DFT results

Sr4MnFe3O12 (space group Im-3m, cubic) by r²SCAN+U => shear modulus 103 GPa, Young's modulus 254 GPa, Poisson ratio (ν) 0.23, theoretical density 5.59 g/cm3, bulk modulus (K) 160 GPa, elastic anisotropy index Aᵁ 0.05
Y4Ga2O (space group P21/m) by DFT-r2SCAN => shear modulus 30.9 GPa, Young's modulus 79.5 GPa, Poisson ratio (ν) 0.29, theoretical density 4.97 g/cm3, bulk modulus (K) 61.4 GPa, elastic anisotropy index Aᵁ 2.2
BaNiCo3O8 (space group R-3m) by r²SCAN+U => shear modulus 43.0 GPa, Young's modulus 108 GPa, Poisson ratio (ν) 0.26, theoretical density 4.71 g/cm3, bulk modulus (K) 72.0 GPa, elastic anisotropy index Aᵁ 3.5
Sc4ZrPd (space group P4/mmm, tetragonal) by DFT-r2SCAN => shear modulus 34.6 GPa, Young's modulus 89.5 GPa, Poisson ratio (ν) 0.29, theoretical density 4.72 g/cm3, bulk modulus (K) 71.7 GPa, elastic anisotropy index Aᵁ 0.52